Computed values

Formula & Case & Theory & Remark & Result \\
\hline
O vacancy with added H and F near the interface of orthorhombic Hf0.5Zr0.5O2(100) on amorphous SiO2 & 0.3 Å into the orthorhombic Hf0.5Zr0.5O2 from interface 1 & HSE06 & one site in one model & net spin moment (charge state -2) 0.00 μB \\
O vacancy with 2 added F atoms near the amorphous HfO$_2$/amorphous Al$_2$O$_3$ interface & 0.1 Å into the amorphous Al2O3 from interface 1 & HSE06 & one site in one model; its depth differs with its charge & net spin moment (charge state +1) 1 μB; largest Hirshfeld spin of one atom, on O (charge state +1) 0.73 μB \\